Calculated properties

- a-HfO2 between two TiN(001) contacts (5.2 extra O/nm²), O atom (bonded to 4 Hf at 2.19 to 2.32 Å; 3.4 Å from the defect's centre; 4.9 Å into the amorphous HfO2 from the electrode's outer plane) at N on O's site (2.1 Å into the amorphous HfO2 from the electrode's outer plane) in a stack: LAK ΔSCF on r²SCAN geometries (remark: atoms' shifts narrowly missed their lab check; one small model of the interface; the stack has a lower, rebuilt form; the oxide's binding energies are probably too high) O 1s core-level binding energy referenced to EF and calibrated against one experimental peak 530.04 eV
- gaseous TiMe2⁻, doublet, anion of: dimethyltitanium: ωB97M-V//ωB97X-D3(BJ) (remark: spin-contaminated) electronic spin-state splitting E_quartet − E_doublet 0.26 eV
- o-HfO2(011) surface (polar Pca21 phase), polar axis c, with water at a chemical potential of -1.5 eV from a free molecule's energy at 0 K, lowest termination found, mean of both sides, with H⁺ taken off on the polarization's positive face and H⁺ added on its negative one: r²SCAN+rVV10 (remark: this method missed its lab check) surface energy 1.72 J/m²
- bare TiN(100), reaction HfCl4 → HfCl3* + Cl* at a full inhibitor layer of pyridine (bound by pyridine → C5H4N* + ½ H2; 4.5 per nm²), less one molecule per cell,, 1.78 nm² cell, gas at 10 Pa: transition-state theory on optB88-vdW//r²SCAN+rVV10 (remark: not checked against measurements; an unconfirmed saddle; other bonds change too; with estimated vibrations) Arrhenius activation energy of the reaction from the adsorbed state at 250 °C 0.85 eV, log10[k(250 °C)/s⁻¹] for the adsorbed precursor state reacting 4.9, log10(k_rev/s⁻¹) at 250 °C 6.6, log10 of the forward rate per site in s⁻¹ at 250 °C, ignoring the reverse reaction -0.2
- dissociation of adsorbed SiClF2 into adsorbed SiClF and F on Si/Ti-terminated C54 TiSi2(131) (a < b < c setting): rev-vdW-DF2 (remark: not checked against measurements) ΔE_rxn (species adsorbed separately) -0.49 eV
- interstitial molecular H2 in amorphous In-Ga-Zn-O with In:Ga:Zn of 2:2:1, mean over sites beside voids: HSE06 (relaxed in HSE06) (remark: a learned potential made the glass; not checked against measurements) smallest site-to-site hopping barrier of H2 (one hop, charge 0) 0.71 eV, lowest single-step barrier for H2 → M–H + OH (q = 0) 0.70 eV
- polar orthorhombic (Pca21) ZrO2 with uncompensated vacancies on 1.56% of the O sites, (111) film at +2% biaxial strain, Zr32O63 cell: HSE06 on r²SCAN+rVV10 geometries (remark: not checked against measurements) calculated band gap (counting any defect levels) 2.2 eV
- the reaction SiO* → O* + Si* on Al/Ir-terminated IrAl(110): rev-vdW-DF2 (remark: this method missed its lab check; a pose that displaces a surface atom is lower; only an estimate, as no saddle converged) transition-state energy relative to the adsorbed reactant 0.42 eV
- non-crystalline In–Ga–Zn oxide with [In]:[Ga]:[Zn] = 4:2:3, O atom (neighbours Zn at 2.00 Å (which has 5 O), In at 2.10 Å (4 O), In at 2.30 Å (5 O), In at 2.31 Å (5 O); 2.6 Å from the defect) at an O vacancy (charge 0; the missing O was bonded to 1 In, 1 Ga and 1 Zn; nearest metals Ga at 1.6 Å, Zn at 1.7 Å, In at 2.3 Å, In at 3.0 Å and Zn at 3.1 Å): HSE06 ΔSCF on r²SCAN geometries (remark: not checked against measurements; a learned potential made the glass) O 1s chemical shift in binding energy, referenced to the average of all O sites in the defect-free film 0.00 eV
- amorphous InGaZnO4 (a-InGaZnO4), O atom (bonded to 1 In and 2 Ga; 2.51 Å from the defect) at an O vacancy (charge 0; the missing O was bonded to 3 In and 1 Ga; nearest metals In at 1.9 Å, In at 2.0 Å, In at 2.5 Å, Ga at 2.5 Å and Ga at 2.9 Å): LAK on r²SCAN geometries (remark: such values missed their lab check; a learned potential made the glass) oxygen-17 quadrupolar coupling C_Q -3.99 MHz
- reaction RuF5* + Si* → RuF4* + SiF* on Ru/Si-terminated CsCl-type RuSi(110): rev-vdW-DF2 (remark: the barrier may be too low, as DFT didn't follow the whole path) TS Ru···F distance (bond cleavage) 2.05 Å, transition-state F–Si distance for the bond being formed 2.70 Å, magnitude of the imaginary vibrational wavenumber at the saddle point, slab kept rigid 96 cm-1, net atomic Bader charges summed over the adsorbate in the transition state -1.60 e, zero-point energy correction to the forward activation energy 0.05 eV
- RuAl (Pm-3m), Fe migration by the vacancy mechanism, on Al's site, paired with a vacancy of Al: PBEsol on r²SCAN geometries (remark: not checked against measurements; the vacancy wasn't relaxed in its final electronic state) Eb(solute–vacancy), with Eb > 0 for attraction -0.06 eV
- isolated Al⁰–Pb⁰ atom pair, lowest electronic state found, relative to the separate atoms: scalar-relativistic r²SCAN (remark: not checked against measurements; lacks spin-orbit coupling, which matters here) E_int at R = 1.6 Å 11.02 eV, E_int at R = 1.8 Å 4.114 eV, E_int at R = 2 Å 0.795 eV, E_int at R = 2.2 Å -1.004 eV, E_int at R = 2.4 Å -1.917 eV
- sapphire (Al2O3), chlorine incorporated on the oxygen sublattice (Cl_O), charge +1, no free-carrier scattering, 1e20 defects/cm³, averaged over directions: PBEsol (partly with r²SCAN force constants) + T-matrix and Boltzmann transport (remark: the same calculation in r2SCAN missed its lab check on dopants that give free carriers) κL (300 K, defect mass perturbation only) 35.0 W/(m·K)
- an isolated pair of neutral Ge and I atoms, lowest electronic state found, relative to the separate atoms: scalar-relativistic r²SCAN (remark: not checked against measurements) E_int at R = 0.3 Å 10089.5 eV, E_int at R = 0.35 Å 6825.2 eV, E_int at R = 0.4 Å 4806.3 eV, E_int at R = 0.45 Å 3381.3 eV, E_int at R = 0.5 Å 2436.2 eV, E_int at R = 0.6 Å 1369.1 eV
- Ga1 P1 (No. 216), substitutional Ti solute on the Ga site at a coherent (111) twin boundary, a rotation twin, charge +1, relative to its site in the bulk on the polar fault's lower-energy side: PBEsol on rescaled r²SCAN geometries (VASP) (remark: not checked against measurements; uncertain by about 0.005 eV from the potential step across the fault) relative energy of the site in a hexagonally stacked layer 1.2 Å from the fault centre towards the anion-terminated face -0.054 eV, relative energy of the site with local cubic stacking 2.0 Å from the fault midplane on the cation-face side -0.033 eV
- the reaction CH3NCH2* → CH2NCH2* + H* on Ni/Si-terminated NiSi(111): rev-vdW-DF2 (remark: this method missed its lab check) transition-state energy relative to the adsorbed reactant 1.07 eV, ETS relative to the gas-phase reactant -1.37 eV
- zinc blende AlN doped with 50% Cr on the cation sites, stress-free, one quasi-random Al24Cr24N48 cell: r²SCAN+rVV10 (remark: not checked against measurements; an electronic state is unsure; a structure has almost no gap, so the k-mesh may be too coarse; sensitive to the k-mesh or electronic state) total energy relative to the wurtzite structure -30.8 meV per formula unit
- mono-F-terminated Si(100)-(2×1) (one F bonded to each dimer atom), etch step (*Ge)2(*GeF)SiF + F2(g) → (*Ge)2SiF2 + *GeF2 (F2 breaking the Si-Ge dimer bond; Ge in place of three of the site's Si neighbours), 1.18 nm² cell: HSE06-D3(BJ)//r²SCAN+rVV10 (remark: not checked against measurements) reaction energy referenced to the separated reactants -7.37 eV
- zinc-blende AlAs (F-43m), Sb on Al's site: r²SCAN with HSE06 band edges zero-phonon line (ZPL) for electron capture at q = +2 1.20 eV, relaxation energy for electron capture in charge state +2 0.25 eV, mean phonon energy ħω for electron capture at q = +2 33 meV, Huang–Rhys factor S (lower bound, electron capture, q = +2) 7.5, classical barrier height Eb for radiationless electron capture at defect charge +2 0.91 eV, luminescence band width at room temperature for capture of an electron by the defect with charge +2 0.28 eV
- Cu2O(100) with 5.6 bridging OH per nm² (a model of copper's native oxide), reaction AlMe2(OiPr) → AlMe(OiPr)* + Me* (AlMe2(OiPr) = isopropoxodimethylaluminium), 1.43 nm² cell: optB88-vdW//r²SCAN+rVV10 (remark: r2SCAN+rVV10 missed its lab check on barriers; includes a rearrangement of the surface) ETS − EIS, with the adsorbed state as initial state (IS) 1.15 eV
- Si40O70 model of amorphous SiOₓ with x = 1.75, reaction Si-Si + HF → Si-F + H-Si of one molecule with one Si-Si bond, at one 2.37 Å bond picked for a low transition state, with the attacked Si bonded to 3 O and 1 Si, and the leaving Si to 3 O and 1 Si at angles of 107°, 110° and 112° to the bond: PBE0-D3(BJ) on r²SCAN+rVV10 geometries (remark: not checked against measurements; the glass is a bond-switching model) E(pre-reaction complex) − E(empty glass) − E(free molecule) -0.38 eV
- gaseous La(iPrCp), name: (isopropylcyclopentadienyl)lanthanum: ωB97M-V without VV10//ωB97X-D3(BJ) (remark: a ground state's spin is unsure; spin-contaminated) permanent dipole moment (PDM) 0.53 D
- Si2 Ta1 (No. 180), free-standing (0001) slab, 0.44 nm thick,, 2 atomic layers: PBEsol on rescaled r²SCAN geometries (remark: this method missed its lab check on elements' work functions) work function 4.47 eV